Within transition-state theory on RPBE//r²SCAN+rVV10, the reaction Ge2H6(g) → GeH3* + GeH3* (dissociative adsorption; GeH3 goes to the Ge atom and GeH3 to the P atom) at the two atoms of one dimer (bare Ge and bare P) on Ge(001)-(2×1):H surface, apart from the reacting sites (2.56 nm² cell) (remark: r2SCAN+rVV10 missed its lab check on barriers) is found to have a log₁₀ of the rate of crossing the barrier from the gas, per free site, in s⁻¹, at p = 1 Torr and T = 300 °C of -7.0, a log₁₀ of the rate of crossing the barrier from the gas, per free site, in s⁻¹, at p = 1 Torr and T = 400 °C of -5.7 and a log₁₀ of the rate of crossing the barrier from the gas, per free site, in s⁻¹, at p = 1 Torr and T = 500 °C of -4.6.
Within transition-state theory on rev-vdW-DF2//r²SCAN+rVV10, the etch step NF3(g) → F (on 1 Zn) + F (on 2 Zn) + NF (on 1 O), with the surface's Zn-O formed, and Zn-O parted (NF3 breaking its N-F bond) on clean wurtzite ZnO(101̄0) surface (1.34 nm² cell) (remark: not checked against measurements; a lower path may exist) is found to have a base-10 logarithm of the reaction rate in s⁻¹ per unoccupied site, starting from the gaseous reactant at 1 Torr and 25 °C of 1.2, a base-10 logarithm of the reaction rate in s⁻¹ per unoccupied site, starting from the gaseous reactant at 1 Torr and 250 °C of 1.5, a base-10 logarithm of the reaction rate in s⁻¹ per unoccupied site, starting from the gaseous reactant at 1 Torr and 600 °C of 1.9, a log10 of the rate constant in s⁻¹ for reaction from the adsorbed state at 25 °C of 8.3, a log10 of the rate constant in s⁻¹ for reaction from the adsorbed state at 250 °C of 10.1 and a log10 of the rate constant in s⁻¹ for reaction from the adsorbed state at 600 °C of 11.0.
The reaction O-SnBr3* + H2O → O-SnBr2(OH)* + HBr (co-reactant's ligand exchange; following O-H* + SnBr4 → O-SnBr3* + HBr; the grafted Sn is bonded to one O of the surface) on α-cristobalite SiO₂(101) with a single-silanol surface concentration of 4.9 × 10¹⁴ cm⁻² (1.63 nm² cell) was studied in transition-state theory on r²SCAN+rVV10 (remark: this method missed its lab check on barriers; the products lie above the transition state), where its base-10 logarithm of the forward reaction rate (s⁻¹ per vacant site) for the gaseous reactant at 1 Torr and 200 °C equals 0.0, its base-10 logarithm of the forward reaction rate (s⁻¹ per vacant site) for the gaseous reactant at 1 Torr and 300 °C equals 0.1, its base-10 logarithm of the forward reaction rate (s⁻¹ per vacant site) for the gaseous reactant at 1 Torr and 400 °C equals 0.1, its log10 of the rate constant (s⁻¹) for reaction from the adsorbed state at 100 °C equals -1.4, its log10 of the rate constant (s⁻¹) for reaction from the adsorbed state at 200 °C equals 1.4 and its log10 of the rate constant (s⁻¹) for reaction from the adsorbed state at 300 °C equals 3.2.
Within transition-state theory on HSE06-D3(BJ)//r²SCAN+rVV10, the ligand transfer F* + HBr → Br* + HF, which hands Br to a top Hf atom (originally bonded to 6 F) on amorphous HfF₄ (a-HfF₄) (1.39 nm² cell) (remark: r2SCAN+rVV10 missed its lab check on barriers; one site of one small amorphous model; the products lie above the transition state) is found to have a log10 of the rate per vacant site in s⁻¹ for barrier crossing from the gas phase, 1 Torr and 150 °C of 2.7, a log10 of the rate per vacant site in s⁻¹ for barrier crossing from the gas phase, 1 Torr and 250 °C of 2.6, a log10 of the rate per vacant site in s⁻¹ for barrier crossing from the gas phase, 1 Torr and 350 °C of 2.5, a log10 of the rate constant (s⁻¹) from the adsorbed state at 150 °C of 8.2, a log10 of the rate constant (s⁻¹) from the adsorbed state at 250 °C of 9.1 and a log10 of the rate constant (s⁻¹) from the adsorbed state at 350 °C of 9.7.
The reaction AsH3(g) + Cl* → AsH2* + HCl(g) (exchange with a surface group; the molecule's H atom bonds to the surface group's Cl atom, and the rest of the molecule stays on the surface) at a surface Ga atom on (110) surface of GaP, otherwise clean (a neighbouring P bears H, 1.25 nm² cell) was studied in transition-state theory on r²SCAN+rVV10 (remark: not checked against measurements; the barrier may be largely the molecule's release from another site; the products lie above the transition state), where its base-10 logarithm of the forward reaction rate (s⁻¹ per vacant site) for the gaseous reactant at 1 Torr and 400 °C equals -1.2, its base-10 logarithm of the forward reaction rate (s⁻¹ per vacant site) for the gaseous reactant at 1 Torr and 550 °C equals -0.5, its base-10 logarithm of the forward reaction rate (s⁻¹ per vacant site) for the gaseous reactant at 1 Torr and 700 °C equals 0.1, its log10 of the rate constant (s⁻¹) for reaction from the adsorbed state at 400 °C equals 2.7, its log10 of the rate constant (s⁻¹) for reaction from the adsorbed state at 550 °C equals 4.6 and its log10 of the rate constant (s⁻¹) for reaction from the adsorbed state at 700 °C equals 5.9.
Within transition-state theory on HSE06-D3(BJ)//r²SCAN+rVV10, the reaction SiH3Cl(g) → SiH3* + Cl* (dissociative adsorption; SiH3 goes to the Ge atom and Cl to the Sn atom) at the two atoms of one dimer (bare Ge and bare Sn) on otherwise H-covered Ge(001)-2×1 (2.56 nm² cell) (remark: r2SCAN+rVV10 missed its lab check on barriers; a lower path may exist) is found to have a log₁₀ of the rate of crossing the barrier from the gas, per free site, in s⁻¹, at p = 1 Torr and T = 300 °C of 0.6, a log₁₀ of the rate of crossing the barrier from the gas, per free site, in s⁻¹, at p = 1 Torr and T = 400 °C of 0.8, a log₁₀ of the rate of crossing the barrier from the gas, per free site, in s⁻¹, at p = 1 Torr and T = 500 °C of 1.0, a log10 of the rate constant in s⁻¹ from the adsorbed state at 300 °C of 6.3, a log10 of the rate constant in s⁻¹ from the adsorbed state at 400 °C of 7.3 and a log10 of the rate constant in s⁻¹ from the adsorbed state at 500 °C of 7.9.
Within transition-state theory on rev-vdW-DF2//r²SCAN+rVV10, the etch step (*Ge)(*Si)(*SiH)GeH + HF(g) → (*Ge)(*Si)GeHF + *SiH2 (HF breaking the Ge-Si dimer bond) on Si₀.₅Ge₀.₅(100)-(2×1):H (one H per dimer atom) (at the Ge that starts bonded to H at 1.54, Si at 2.40, Si at 2.46 and Ge at 2.44 Å, whose 2.46 Å bond breaks, 1.22 nm² cell) (remark: r2SCAN+rVV10 missed its lab check on barriers; one random arrangement of the alloy) is found to have a base-10 logarithm of the reaction rate in s⁻¹ per unoccupied site, starting from the gaseous reactant at 1 Torr and 25 °C of -16.3, a base-10 logarithm of the reaction rate in s⁻¹ per unoccupied site, starting from the gaseous reactant at 1 Torr and 250 °C of -7.8, a base-10 logarithm of the reaction rate in s⁻¹ per unoccupied site, starting from the gaseous reactant at 1 Torr and 600 °C of -3.1, a log10 of the rate constant in s⁻¹ for reaction from the adsorbed state at 25 °C of -10.1 and a log10 of the rate constant in s⁻¹ for reaction from the adsorbed state at 250 °C of -0.5.
The reaction PH3(g) → PH2* + H* (dissociative adsorption; PH2 goes to the Ga atom and H to the Sb atom) at two bonded surface atoms (bare Ga and bare Sb) on clean (110) face of GaAs (1.35 nm² cell) was studied in transition-state theory on r²SCAN+rVV10 (remark: this method missed its lab check on barriers), where its log₁₀ of the rate of crossing the barrier from the gas, per free site, in s⁻¹, at p = 1 Torr and T = 400 °C equals -2.2, its log₁₀ of the rate of crossing the barrier from the gas, per free site, in s⁻¹, at p = 1 Torr and T = 550 °C equals -1.2, its log₁₀ of the rate of crossing the barrier from the gas, per free site, in s⁻¹, at p = 1 Torr and T = 700 °C equals -0.5, its log10 of the rate constant in s⁻¹ from the adsorbed state at 400 °C equals 2.4, its log10 of the rate constant in s⁻¹ from the adsorbed state at 550 °C equals 4.3 and its log10 of the rate constant in s⁻¹ from the adsorbed state at 700 °C equals 5.6.